DFT results

At the r2SCAN meta-GGA level, tetragonal Zn$_2$GeSiN$_4$ in I$\bar{4}$ shows a formation energy of -0.63 eV per atom.
At the OFR2 level, hexagonal Ti$_2$BiAs in P6$_3$/mmc shows a formation energy of -0.66 eV per atom.